Calculated properties

When an O atom (bonded to 3 Zn; 2.81 Å from the defect) at an O vacancy holding two H (charge 0; as two H on metals; the missing O was bonded to 1 In, 1 Ga and 1 Zn; nearest metals Ga at 2.2 Å, Zn at 2.2 Å, In at 2.3 Å, Zn at 3.3 Å and Zn at 3.5 Å) in a-In–Ga–Zn–O with cation ratio In:Ga:Zn = 1:3:6 is calculated with DFT (r2SCAN) (remark: not checked against measurements; a learned potential made the glass; with the core hole its sign may differ), the initial-state O 1s core-level binding energy shift relative to the O average in the defect-free film is -0.47 eV and the initial-state chemical shift of the O 1s XPS binding energy from the same atom's defect-free value is 0.22 eV.